Task: estimate the EV93 result for a neutral tungsten vacancy (VW) (site 1 of 2) in Co12TaTiW2 (Amm2) (32-atom host supercell).
Answer: density of states within about 0.4 eV of the Fermi energy 0.977 states/eV per atom, near-EF spin polarization -59.29 %, net magnetic moment of the simulation cell (spin only) 18.08 μB and highest spin moment of any atom 1.252 μB

Task: estimate the HISS result for Cu2GeLaSi (I4mm).
Answer: density of states within about 0.4 eV of the Fermi energy 0.214 states/eV per atom